Calculated properties

Zr-Ga-Al compound ZrGaAl2 in #139, under 15 GPa pressure
functional: WC
density of states N(E) averaged over approximately E_F ± 0.2 eV: 0.297 states/eV per atom
average Fermi velocity: 6.713 10⁵ m/s

GeSi6C in P3m1
functional: v2-sregTM
density of states N(E) averaged over approximately E_F ± 0.2 eV: 0.095 states/eV per atom